Within r2SCAN+rVV10, V₃Te₂ (I4/mmm) is found to have a density ρ of 6.83 g/cc, an energy relative to competing phases of 247 meV atom⁻¹, a cohesion energy of 4.22 eV/atom and a DOS(E_F) of 0.42 per eV per atom.